First-principles data

r2SCAN gives a (100)-oriented AgHg2AlS4 surface in I-42m (t_film = 11.5 Å) an electron affinity of 5.01 eV.
optB88-vdW predicts that a (11-20)-oriented AuGaS2 surface in R-3m (t_film = 7.2 Å) has an electron affinity of 4.40 eV.
r2SCAN gives a (100)-oriented ordered Mg0.2Cd0.8Se surface in I-4 (t_film = 9.6 Å) an electron affinity of 4.60 eV.
r2SCAN gives a (001)-oriented Sr2CuP2O8 surface in C2/m (t_film = 18.8 Å) (remark: not the ground state) an electron affinity of 4.55 eV.
LDA gives a (110)-oriented film of MgC2 (slab thickness of about 14 Å) an electron affinity of 4.44 eV.
SCAN+rVV10 gives a (010)-oriented BaPdO3 surface in C2/m (t_film = 11.3 Å) an electron affinity of 3.58 eV.
LDA predicts that a two-dimensional structure of WSSe in Pnnm (1-layer-thick film) has an electron affinity of 3.99 eV.
TPSS predicts that a two-dimensional structure of SnTeS4 in Pmn21 (2 monolayers) has an electron affinity of 5.07 eV.
PBEsol predicts that the (010) surface of BaCaSi in Pnma (12.5 Å film) has an electron affinity of 2.58 eV.
HISS predicts that a (001)-oriented InP surface in P42/mnm (t_film = 10.4 Å) has an electron affinity of 4.01 eV. As measured, InP (F-43m) has an electron affinity of 4.38 eV (p-type).
PBEsol predicts that a (001)-oriented TlCl surface in Fm-3m (t_film = 12.7 Å) has an electron affinity of 2.66 eV.
HSE06@PBE gives a (110)-oriented LaSO surface in Cmce (t_film = 8.0 Å) an electron affinity of 1.36 eV.